DFT results

Q: What does DFT-r2SCAN give for monoclinic MgBe3O4 (Cm)?
A: The mean interatomic distance between beryllium and its 4 nearest neighbouring atoms is 1.698 Å and the mean interatomic distance between magnesium and its 4 nearest neighbouring atoms is 1.871 Å.